thiospinel cobalt(II,III) sulfide (+1.6% uniaxial strain along [001]) was studied in DFT (PBE), where its density equals 5.029 g/cm3, its mean nearest-neighbour (NN) spacing equals 2.168 Å, its shortest Co–neighbor distance in the first coordination shell equals 2.133 Å, its longest center-to-vertex distance in the Co coordination polyhedron equals 2.269 Å and its mean ε$_{trans}$ equals -0.513 %. In the lab, unstrained Co3S4 (linnaeite, Fd-3m) shows a density of 4.8 g/cm³.

rhombohedral Al$_2$C$_3$Hf$_5$ (space group R$\bar{3}$m) was studied in DFT (PBE), where its density equals 10.26 g/cm3, its mean nearest-neighbour (NN) spacing equals 2.411 Å, its a equals 3.284 Å, its length of lattice vector c equals 51.10 Å and its average distance from the Hf site to its first coordination shell equals 2.283 Å.

Within DFT (PBE), cubic C$_4$NbZr$_3$ (space group Pm$\bar{3}$m) is found to have a density of 6.859 g/cm3, a mean nearest-neighbour (NN) spacing of 2.324 Å, an a of 4.647 Å and a mean bond length between the Zr site and its 6 nearest neighbours of 2.324 Å.

Within DFT (PBE), fluorite-type CoSi2 (space group Fm-3m) (+2.4% biaxial strain in the (001) plane) is found to have a density of 4.875 g/cm3, a mean nearest-neighbour (NN) spacing of 2.336 Å, a shortest Si–neighbor distance in the first coordination shell of 2.336 Å, a longest center-to-vertex distance in the Si coordination polyhedron of 2.336 Å and a perpendicular strain ε$_⊥$ along the (001) normal of -2.781 %. Measurements on unstrained CoSi2 (Fm-3m) find a density of 4.9 g/cm³ (300 K).

Within DFT (PBE), hexagonal CoCuRu$_2$ (space group P$\bar{6}$m2) is found to have a density of 10.54 g/cm3, a mean nearest-neighbour (NN) spacing of 2.556 Å, an a of 2.638 Å, a length of lattice vector c of 8.486 Å and a mean bond length between the Ru site and its 12 nearest neighbours of 2.625 Å.

Within DFT (PBE), monoclinic Al$_3$As$_2$In$_3$P$_4$ (space group Cm) is found to have a density of 3.960 g/cm3, a mean nearest-neighbour (NN) spacing of 2.442 Å, an a of 13.60 Å, a cell parameter along the b axis of 4.105 Å, a length of lattice vector c of 11.61 Å and a conventional unit-cell parameter β of 115.2 deg.

Within DFT (PBEsol), hexagonal ORb (space group P$\bar{6}$2m) is found to have a density of 4.090 g/cm3, a mean nearest-neighbour (NN) spacing of 2.136 Å, an a of 7.334 Å, a length of lattice vector c of 5.307 Å and a mean bond length between the Rb site and its 6 nearest neighbours of 2.851 Å. When ORb (Immm) is measured, the density is 3.6 g/cm³.

CuTlO2 (space group P63/mmc) (at 12 GPa) was studied in DFT (PBE), where its density equals 8.704 g/cm3, its mean nearest-neighbour (NN) spacing equals 1.908 Å and its smallest separation between any copper atom and another atom equals 1.794 Å.

rhombohedral AlAs$_5$Ga$_3$Tl (space group R3m) was studied in DFT (r2SCAN), where its density equals 5.583 g/cm3, its mean nearest-neighbour (NN) spacing equals 2.474 Å, its a equals 4.086 Å, its length of lattice vector c equals 50.31 Å and its mean bond length between the As site and its 4 nearest neighbours equals 2.509 Å.

Within DFT (PBEsol), monoclinic Mg$_6$S$_3$Se$_2$Te (space group Cm) is found to have a density of 2.888 g/cm3, a mean nearest-neighbour (NN) spacing of 2.494 Å, an a of 15.25 Å, a cell parameter along the b axis of 4.181 Å, a length of lattice vector c of 9.825 Å and a conventional unit-cell parameter β of 104.5 deg.

tetragonal GaLuN$_2$ (space group P4/mmm) was studied in DFT (PBEsol), where its density equals 9.759 g/cm3, its mean nearest-neighbour (NN) spacing equals 2.259 Å, its a equals 3.204 Å, its length of lattice vector c equals 4.519 Å and its mean bond length between the Lu site and its 6 nearest neighbours equals 2.264 Å.

KCuTiN2 (space group P-4m2) was studied in DFT (PBEsol), where its density equals 3.837 g/cm3, its mean nearest-neighbour (NN) spacing equals 2.160 Å, its a equals 3.550 Å, its length of lattice vector c equals 6.133 Å and its mean bond length between the K site and its 10 nearest neighbours equals 3.142 Å.

tetragonal CuNiRh (space group I4mm) was studied in DFT (PBE), where its density equals 9.923 g/cm3, its mean nearest-neighbour (NN) spacing equals 2.547 Å, its a equals 2.651 Å, its length of lattice vector c equals 10.72 Å and its mean bond length between the Rh site and its 12 nearest neighbours equals 2.628 Å.

Within DFT (PBE), trigonal CGe$_2$Si$_2$Zr (space group P3m1) is found to have a density of 5.011 g/cm3, a mean nearest-neighbour (NN) spacing of 2.227 Å, an a of 3.181 Å, a length of lattice vector c of 11.53 Å and a mean bond length between the Zr site and its 4 nearest neighbours of 2.834 Å.

trigonal AlO$_3$Sc (space group P3m1) was studied in DFT (PBEsol), where its density equals 3.601 g/cm3, its mean nearest-neighbour (NN) spacing equals 1.877 Å, its a equals 3.124 Å, its length of lattice vector c equals 6.545 Å and its mean bond length between the Al site and its 6 nearest neighbours equals 2.254 Å. In the lab, AlO3Sc (perovskite, Pnma) shows a density of 4.28 g/cm³.

Within rev-vdW-DF2, hexagonal GeSSeZn (space group P$\bar{6}$m2) is found to have a density of 3.838 g/cm3, a mean nearest-neighbour (NN) spacing of 2.434 Å, an a of 3.891 Å, a length of lattice vector c of 16.44 Å and a mean bond length between the Ge site and its 3 nearest neighbours of 2.541 Å.

LuSiGeTaO8 (space group I-4m2) was studied in DFT (r2SCAN), where its density equals 7.159 g/cm3, its mean nearest-neighbour (NN) spacing equals 1.765 Å, its a equals 6.678 Å, its length of lattice vector c equals 6.081 Å and its mean bond length between the Lu site and its 4 nearest neighbours equals 2.163 Å.

Sr2ZrNbO6 (space group P4/mmm) was studied in DFT (PBE), where its density equals 5.417 g/cm3, its mean nearest-neighbour (NN) spacing equals 2.210 Å, its a equals 5.823 Å, its length of lattice vector c equals 4.116 Å and its mean bond length between the Nb site and its 6 nearest neighbours equals 2.033 Å.

Within DFT (PBEsol), Na5LiTe6 (space group P-62m) is found to have a density of 4.055 g/cm3, a mean nearest-neighbour (NN) spacing of 3.081 Å, an a of 8.287 Å, a length of lattice vector c of 6.111 Å and an average distance from the Te site to its first coordination shell of 3.005 Å.

Within DFT (r2SCAN), HfZr3S8 (space group Cmmm) is found to have a density of 4.849 g/cm3, a mean nearest-neighbour (NN) spacing of 2.667 Å, a cell parameter along the b axis of 12.50 Å and a mean bond length between the S site and its 4 nearest neighbours of 2.703 Å.

Within DFT (PBE), VMoN2 (space group P3m1) is found to have a density of 7.715 g/cm3, a mean nearest-neighbour (NN) spacing of 2.108 Å, an a of 2.811 Å, a length of lattice vector c of 11.01 Å and a mean bond length between the V site and its 6 nearest neighbours of 2.090 Å.

rhombohedral FeNaO$_6$Y$_2$ (space group R$\bar{3}$) was studied in DFT (r2SCAN), where its density equals 5.034 g/cm3, its mean nearest-neighbour (NN) spacing equals 1.962 Å, its a equals 5.601 Å, its length of lattice vector c equals 12.85 Å and its mean bond length between the Y site and its 3 nearest neighbours equals 2.232 Å.

hexagonal magnesium monosulfide (MgS) (space group P6$_3$mc) was studied in DFT (PBEsol), where its density equals 2.078 g/cm3, its mean nearest-neighbour (NN) spacing equals 2.444 Å, its a equals 4.008 Å, its length of lattice vector c equals 12.96 Å and its mean bond length between the Mg site and its 4 nearest neighbours equals 2.446 Å. In the lab, MgS (cubic, Fm-3m) shows a density of 2.68 g/cm³ (298 K).

CuInClBr (space group Amm2) was studied in rev-vdW-DF2, where its density equals 5.384 g/cm3, its mean nearest-neighbour (NN) spacing equals 2.463 Å, its a equals 3.517 Å, its cell parameter along the b axis equals 5.099 Å, its length of lattice vector c equals 10.10 Å and its mean bond length between the Cu site and its 3 nearest neighbours equals 2.528 Å.